DFT results

[AFQMC on cohesion (against r2SCAN)] CdAl4P4Se (space group I-4): AFQMC correction to E_coh = 0.09 eV/atom
[AFQMC on cohesion (against r2SCAN+rVV10)] ilmenite-type potassium metaantimonate: AFQMC correction to E_coh = -0.15 eV/atom
[AFQMC on cohesion (against r2SCAN)] Bi2O3 (space group P-3m1): AFQMC correction to E_coh = 0.08 eV/atom
[AFQMC on cohesion (against r2SCAN)] tetragonal Ba2CuO4Sc (space group P4/mmm): AFQMC correction to E_coh = -0.16 eV/atom
[AFQMC on cohesion (against r2SCAN+rVV10)] CuZn2AlTe4 (space group I-42m): AFQMC correction to E_coh = -0.16 eV/atom
[AFQMC on cohesion (against r2SCAN)] orthorhombic Li2SiO3 (lithium metasilicate) (space group Cmc21): AFQMC correction to E_coh = 0.04 eV/atom
[AFQMC on cohesion (against r2SCAN)] Mg(OH)F (space group Pnma): AFQMC correction to E_coh = -0.02 eV/atom
[AFQMC on cohesion (against r2SCAN+rVV10)] cubic CuLi2Sb (space group F-43m): AFQMC correction to E_coh = -0.04 eV/atom
[AFQMC on cohesion (against r2SCAN)] cubic Ca3NP (space group Pm-3m): AFQMC correction to E_coh = -0.23 eV/atom
[AFQMC on cohesion (against r2SCAN+rVV10)] RaF2 (space group Fm-3m): AFQMC correction to E_coh = -0.15 eV/atom
[AFQMC on cohesion (against r2SCAN)] rock-salt CaTe (space group Fm-3m): AFQMC correction to E_coh = -0.11 eV/atom
[AFQMC on cohesion (against r2SCAN)] orthorhombic CaF4Mg (space group Cmc21): AFQMC correction to E_coh = -0.09 eV/atom
[AFQMC on cohesion (against r2SCAN)] Rb2LiTlF6 (space group Fm-3m): AFQMC correction to E_coh = 0.01 eV/atom
[AFQMC on cohesion (against r2SCAN)] In3AlN4 (space group I-42m): AFQMC correction to E_coh = 0.11 eV/atom
[AFQMC on cohesion (against r2SCAN)] orthorhombic GaMg2N4Sb (space group Pmn21): AFQMC correction to E_coh = 0.04 eV/atom
[AFQMC on cohesion (against r2SCAN)] tetragonal As2Ba2OSr2 (space group I4/mmm): AFQMC correction to E_coh = -0.13 eV/atom
[AFQMC on cohesion (against r2SCAN)] SrGe6N8 (space group Imm2): AFQMC correction to E_coh = 0.09 eV/atom
[AFQMC on cohesion (against r2SCAN)] alpha-magnesium sulphate: AFQMC correction to E_coh = -0.05 eV/atom
[AFQMC on cohesion (against r2SCAN)] tetragonal Ag2AlGaS4 (space group I-4): AFQMC correction to E_coh = 0.07 eV/atom
[AFQMC on cohesion (against r2SCAN)] α-aluminum oxide: AFQMC correction to E_coh = 0.02 eV/atom
[AFQMC on cohesion (against r2SCAN)] tetragonal CuGaMg2S4 (space group I-42m): AFQMC correction to E_coh = 0.03 eV/atom
[AFQMC on cohesion (against r2SCAN+rVV10)] ZnTe (zinc telluride): AFQMC correction to E_coh = -0.16 eV/atom
[AFQMC on cohesion (against r2SCAN+rVV10)] tetragonal Al2AsSb (space group I-42d): AFQMC correction to E_coh = -0.07 eV/atom
[AFQMC on cohesion (against r2SCAN)] trigonal BaCd2Cl6 (space group P-31m): AFQMC correction to E_coh = 0.02 eV/atom